Simulation summary

## Na2Ge2O5 [C2/m]
r2SCAN+D3(BJ)-ATM results
remark: doubtful: it includes the strain energy of another functional's geometry
ΔE_f: -1.78 eV/atom

## Sc3GeSe2 [No. 71], -3% [100] uniaxial strain
PBEsol results
theoretical band gap E_g: 0.00 eV

## cristobalite-type boron arsenate
r2SCAN results
lowest zone-center optical phonon frequency (negative if imaginary): 214.4 cm⁻¹
mean phonon thermal conductivity κ_ph at a temperature of 300 K: 40.71 W/m·K
κ_L (⊥ c, 300 K): 41.99 W/m·K
c-axis component of the lattice thermal conductivity tensor at room temperature: 38.13 W/m·K
lattice thermal conductivity (κ_xx + κ_yy + κ_zz)/3 at room temperature with one isotope per element: 40.82 W/m·K

## AlInLaGe2 [No. 156]
r2SCAN results
remark: without LO-TO splitting
ω_max(Γ): 231 cm⁻¹

## 1T-titanium disulphide
vdW-DF3-opt1 results
theoretical band gap E_g: 0.00 eV
lab value: optical gap 0.7 eV (C6 (CdI2 type), 298 K, near-stoichiometric, slightly Ti-rich)

## Ag4RuTi3 [No. 123]
vdW-DF-cx results
remark: doubtful: it includes the strain energy of another functional's geometry
ΔE_f: -0.14 eV/atom

## ZrTaCN [No. 25]
r2SCAN-L results
ΔE_f: -1.15 eV/atom

## Ni2PdW [No. 119]
r2SCAN results
density of states N(E) averaged over approximately E_F ± 0.2 eV: 0.602 states/eV per atom
Fermi velocity averaged over the Fermi surface: 3.608 10⁵ m/s

## Pt6SnZr [No. 225]
PET-OMAD-S (machine-learned potential) results
average volume per atom: 16.0 A^3/atom

## TlY2CsSe4 [No. 187], +0.5% [0001] uniaxial strain
r2SCAN results
lowest zone-center optical phonon frequency (negative if imaginary): 34.89 cm⁻¹
mean clamped-ion dielectric constant: 5.921
direction-averaged n(0): 2.433
birefringence (n_e − n_o): -0.072

## MgYPd2 [P4/mmm]
HSE06 results
theoretical band gap E_g: 0.00 eV

## Al3BN2P2 [No. 115]
PBEsol+D3(BJ) results
remark: doubtful: the gap is so narrow that the bands may be inverted
CBM effective mass: 0.37 m0

## cadmium indium selenide [No. 111]
PBEsol results
average volume per atom: 28.2 A^3/atom

## stannite HgCu2GeTe4 [No. 121]
PET-OMAD-S (machine-learned potential) results
lowest zone-center optical phonon frequency (negative if imaginary): 31.78 cm⁻¹

## layered hexagonal MoMgN2
DD-r2SCANH results
theoretical direct gap E_g,dir: 2.252 eV

## Cd2ZnBeSeTe3 [No. 38]
r2SCAN results
average volume per atom: 28.6 A^3/atom

## Cu2SiTe3 [No. 44]
HSE06 results
average volume per atom: 26.3 A^3/atom

## MnCo5Sb [P4/mmm]
MACE-MPA-0 (machine-learned potential) results
ΔE_f: 0.13 eV/atom

## TiCs2Br5I [No. 107], +1% biaxial strain parallel to (110)
r2SCANh+SOC results
theoretical direct gap E_g,dir: 1.928 eV
elastic strain energy: 0.368 meV/atom
half-trace of the in-plane stress tensor (compression negative): 0.155 GPa

## MgCdHg2S4 [P3m1], on the lattice of MgCdHg2Se4
HSE06 results
theoretical band gap E_g: 1.03 eV

## InGaPSb [Cc]
BEEF-vdW results
average volume per atom: 28.3 A^3/atom

## W2NiCoP4 [No. 164]
PBEsol results
bulk modulus: 230 GPa

## In3Na2Br5 [No. 12]
PBEsol results
bulk modulus: 18 GPa

## In4AsP3 [Pm-3m]
r2SCAN results
volumetric mass density: 6.106 g cm⁻³
mean distance to the closest neighbouring atom: 2.773 Å
a-axis lattice constant: 5.545 Å
average bond length from P to its 6 closest atoms: 2.773 Å
average bond length from As to its 6 closest atoms: 2.773 Å